Within r2SCAN with spin–orbit coupling, C$_{7}$H$_{4}$Ag$_{2}$O$_{6}$S [C2/c] is found to have a valence spin splitting of 0.00 meV, a valence spin splitting coefficient α of 0.00 eV Å, a conduction spin splitting of 0.00 meV and a conduction spin splitting coefficient α of 0.00 eV Å.
Within r2SCAN with spin–orbit coupling, clinosafflorite (As$_{2}$Co) is found to have a valence spin splitting of 0.00 meV, a valence spin splitting coefficient α of 0.00 eV Å, a conduction spin splitting of 0.00 meV and a conduction spin splitting coefficient α of 0.00 eV Å.